| formula | space group | functional | remark | result | lab value |
|---|---|---|---|---|---|
| ZrFe4Si2 | Pnnm | r²SCAN | - | maximum on-site magnetic moment 2.58 Bohr magnetons; μ0M 1.15 T; magnitude of the spin polarisation of the Fermi-level density of states 4 %; energetic preference for ferromagnetism over the lowest-lying alternative ordering 4 meV per magnetic atom | - |
| Sc6Cu2O | C2/m | r²SCAN | the magnetic order is undecided | maximum on-site magnetic moment 0.17 Bohr magnetons; μ0M 0.08 T; magnitude of the spin polarisation of the Fermi-level density of states 11 % | - |
| Ti2VO4 | Fdd2 | r2SCAN+U | - | maximum on-site magnetic moment 2.00 Bohr magnetons; μ0M 0.16 T | - |
| L12 Fe3Ga | - | r²SCAN | - | maximum on-site magnetic moment 2.60 Bohr magnetons; μ0M 1.76 T; magnitude of the spin polarisation of the Fermi-level density of states 48 %; energetic preference for ferromagnetism over the lowest-lying alternative ordering 155 meV per magnetic atom | Fe3Ga (Fm-3m): ordered moment = 2.18 μB (for Fe, 298 K, site D) |